At the r2SCAN+rVV10 level, the etch step *Mo + *F → MoF(g) (the Mo is an adatom, and takes F from the terrace) on Mo(110) with 0.9 F per nm² on its terrace (1.12 nm² cell) (remark: not checked against measurements; the open-shell product is less sure) shows an overall reaction energy to the desorbed products of 5.04 eV, an E_des of the gaseous product of 4.85 eV and an E_des of the product from its lowest-energy adsorbed state found of 5.16 eV.

According to optB88-vdW//rev-vdW-DF2, the reaction cyclo[C(CH2CH3)(SiH2)CHCHCHCH]* → cyclo[C(CH2CH3)(SiH)CHCHCHCH]* + H* on Si-terminated NiSi2(111) (remark: not checked against measurements) has an energy of reaction with all species adsorbed separately of -0.24 eV.

At the ωB97M-V//r2SCAN+rVV10 level, the reaction AlMe3 → AlMe2* + Me* (AlMe3 = trimethylaluminium) at a full inhibitor layer of aniline (bound by aniline + OH* → C6H6N* + H2O; 4.5 per nm²) on amorphous Al2O3 with 7.2 OH per 100 Å² of surface (1.11 nm² cell) (remark: not checked against measurements; in the adsorbed product the ligand only bridges to the surface; one patch of a glass that a learned potential made; the slab has a lower form) shows a ΔE, separated reactants → adsorbed products of 1.11 eV.

According to rev-vdW-DF2, the reaction SiCl* + H* → HCl* + Si* on Si-terminated MnP-type RhSi(011) (axes b < a < c) (remark: not checked against measurements) has an energy of reaction with all species adsorbed separately of 0.97 eV.

At the rev-vdW-DF2 level, the surface reaction CH2CHCCH2(ads) + O(ads) → CH2CCHCH(ads) + OH(ads) on Ru(10-15) (remark: not checked against measurements) shows an energy of reaction with all species adsorbed separately of 0.04 eV.

At the ωB97M-V//r2SCAN+rVV10 level, the reaction [C5H9O2]* + Hf(NMe2)4 → NMe2* + [C5H9O2]Hf(NMe2)3 (Hf(NMe2)4 = tetrakis(dimethylamido)hafnium) at a full inhibitor layer of pivalic acid (bound by tBuCOOH + OH* → C5H9O2* + H2O; 2.8 per nm²) on amorphous SiO2 with 4.1 OH per nm² (1.45 nm² cell) (remark: not checked against measurements; one patch of a glass that a learned potential made; the slab has a lower form) shows a ΔE, separated reactants → adsorbed products of -1.72 eV and a reaction energy from the separated reactants to the separated products of -0.20 eV.

At the r2SCAN+rVV10 level, the reaction nPrCOOH → C4H7O2* + H* (by O-H scission, with the H going to the surface's N; nPrCOOH = butanoic acid) on bare TiN(100) (1.16 nm² cell) (remark: not checked against measurements) shows a ΔE, separated reactants → adsorbed products of -1.93 eV.

According to r2SCAN+rVV10//rev-vdW-DF2, loss of a C atom from CH2C* to the Co/Si-terminated CoSi(100) surface, leaving CH2* + C* (remark: not checked against measurements; the surface itself rearranges; the slab's lower magnetic state isn't used) has an energy of reaction with all species adsorbed separately of 1.08 eV.

According to HSE06-D3(BJ)//r2SCAN+rVV10, the reaction H(g) + H* → H2(g) (abstraction by a radical) at a surface Ge atom next to Si on hydrogen-passivated silicon (001) surface with 2×1 periodicity (2.36 nm² cell) (remark: not checked against measurements) has a reaction energy from separated reactants to separated products of -1.36 eV, a reaction energy excluding product desorption (separated reactants to adsorbed products) of -1.40 eV and a product desorption energy of 0.05 eV.

According to r2SCAN+rVV10//rev-vdW-DF2, CH3CH(CH3)NC(CH3)NC(CH2)CH2* → CH3C(CH3)NC(CH3)NC(CH2)CH2* + H* on Cu(111) (remark: not checked against measurements) has an energy of reaction with all species adsorbed separately of 0.79 eV.

According to r2SCAN+rVV10//rev-vdW-DF2, the reaction SiHCH3* → CH3* + SiH* on Ni-terminated δ-Ni2Si(100) (axes b < a < c) (remark: not checked against measurements) has an energy of reaction with all species adsorbed separately of 0.42 eV.

At the rev-vdW-DF2 level, the conversion of adsorbed MoOCl4 and adsorbed SiI3 into adsorbed MoOCl3 and adsorbed SiClI3 on Si-terminated tetragonal MoSi2(112) (remark: this method puts whole depositions too far uphill; the surface itself rearranges; an adsorbate has partly split) shows an energy of reaction with all species adsorbed separately of -1.01 eV.

According to RPBE//rev-vdW-DF2, decomposition of adsorbed Rh(PF3)2 to adsorbed Rh(PF3) and adsorbed PF3 on the Rh(211) surface (remark: this method puts whole depositions too far uphill) has an energy of reaction with all species adsorbed separately of -0.36 eV.

According to RPBE//rev-vdW-DF2, the C2H2_ads → CHC_ads + H_ads step on the Ru/Si-terminated surface of CsCl-type RuSi(110) (remark: not checked against measurements) has an energy of reaction with all species adsorbed separately of 0.46 eV.

At the rev-vdW-DF2 level, CH2CC* + CH2* formation from CH2C(C)CH2* on the (10-11) plane of ε-TaN with a terminating N layer (remark: not checked against measurements) shows an energy of reaction with all species adsorbed separately of -0.78 eV.

According to RPBE//r2SCAN+rVV10, the reaction SiH2* → SiH* + H* (decomposition of an adsorbed fragment; the group's H moves to a surface Si atom that is bonded to its site) bridging neighbouring atoms of two dimers in one row (Si and Si) on otherwise clean Si(001)-2×1, strained by +3.0% in its plane (2.51 nm² cell) (remark: not checked against measurements; a bare dimer is flat rather than buckled in some state; a structure isn't fully relaxed; its electronic state is in doubt; on this stretched face a flat dimer may be lower; the reference surface isn't in its lowest form) has a ΔEr to the product at the lowest-energy site found of 0.17 eV.

According to rev-vdW-DF2//r2SCAN+rVV10, the reaction CH3O3S* + H* → MeSO3H at a full inhibitor layer of methanesulfonic acid (bound by MeSO3H + NH2* → CH3SO3* + NH3; 3.4 per nm²) on a-Si3N4 with an areal density of 4.3 per nm² for NH2 and 4.3 per nm² for NH (1.16 nm² cell) (remark: r2SCAN+rVV10 missed its lab check on layers' densities and losses; its edge-sharing tetrahedra may be unusually reactive; one patch of a glass that a learned potential made; the slab has a lower form) has a reaction energy before product desorption of 2.95 eV, an energy of reaction to the separated products of 4.01 eV and a by-product desorption energy of 1.06 eV.

According to r2SCAN+rVV10//rev-vdW-DF2, the surface step SiH3OC(CH3)(CHC(CH3)(O))* → acac* + SiH3* on the Co/Si-terminated CoSi2(110) surface (acac: acetylacetonate) (remark: not checked against measurements; a lower, chelated state may have been missed) has an energy of reaction with all species adsorbed separately of -1.04 eV.

At the r2SCAN+rVV10//rev-vdW-DF2 level, the reaction IrF* → Ir* + F* on Ir(211) precovered with 16.4 B per nm² (1.09 nm² cell) (remark: this method puts whole depositions too far uphill; the surface itself rearranges; an adsorbed state may be short-lived) shows an energy of reaction with all species adsorbed separately of -1.11 eV.

At the rev-vdW-DF2 level, Al(C2H5)2I* → Al(C2H5)2* + I* on the Al-terminated Al3Ta(110) surface (remark: this method puts whole depositions too far uphill) shows an energy of reaction with all species adsorbed separately of 0.31 eV.

At the rev-vdW-DF2 level, SiF2(ads) → SiF(ads) + F(ads) on TiSi2(111) (C54 phase, Si termination, Si precoverage 17.6 nm⁻²) (1.36 nm² cell) (remark: not checked against measurements; the surface itself rearranges; the layer rearranges into a lower form than its reference; the layer has a lower arrangement that the search missed; the search may have missed a lower arrangement of the layer) shows an energy of reaction with all species adsorbed separately of 0.28 eV.

At the rev-vdW-DF2 level, the surface reaction cyclo[C(CHCH3)CHCHCHCH](ads) → cyclo[C(CHCH2)CHCHCHCH](ads) + H(ads) on IrAl(110) with mixed Al/Ir termination (remark: not checked against measurements) shows an energy of reaction with all species adsorbed separately of -0.41 eV.

According to rev-vdW-DF2, the elementary step SiClN(CH3)2* → SiN(CH3)2* + Cl* on the Si-terminated (210) surface of TiSi (cell with b < c < a) (remark: not checked against measurements) has an energy of reaction with all species adsorbed separately of -0.06 eV.

At the r2SCAN+rVV10//rev-vdW-DF2 level, the reaction Mo(N(CH3)2)2(NH2)* → Mo(N(CH3)2)(NH2)* + N(CH3)2* on Mo/N-terminated β-Mo2N(001) (remark: this method puts whole depositions too far uphill) shows an energy of reaction with all species adsorbed separately of -0.16 eV.

According to optB88-vdW//rev-vdW-DF2, the SiF2CH3* fragmentation step giving CH3* + SiF2* on a NiSi(111) slab with an Ni/Si mixed termination (remark: not checked against measurements) has an energy of reaction with all species adsorbed separately of -0.33 eV.

At the r2SCAN on r2SCAN+rVV10 geometries level, the reaction Si-Si + H2O → Si-OH + H-Si of one molecule with one Si-Si bond in glassy SiO_x at x = 1.5 (Si44O66 structural model) (mean over 2 typical bonds) (remark: the same calculation in r2SCAN+rVV10 missed its lab check on reaction energies; the glass is a bond-switching model; many such bonds gave no path) shows a reaction energy relative to the gas-phase molecule and the pristine glass (negative = exothermic) of -0.28 eV.

At the RPBE//rev-vdW-DF2 level, the formation of surface-bound CHCHCHCHCCCHCH from adsorbed cyclo[CCCHCHCHCHCHCH] on the Si termination of IrSi(011) (lattice constants b < a < c) (remark: not checked against measurements) shows an energy of reaction with all species adsorbed separately of -0.55 eV.